Calculated properties

[HLE16] Zn2SnGeO6 (space group R3): conduction-band effective mass = 0.30 m₀
[r²SCAN] CdMgZn3S2Te3 (space group Cm): conduction-band effective mass = 0.16 m₀
[HSE06+D3(BJ)] InSbSe3 (space group P21/m) (remark: doubtful: the gap is so narrow that the bands may be inverted): conduction-band effective mass = 0.18 m₀
[MS2] LiGeP (space group P3m1): conduction-band effective mass = 0.42 m₀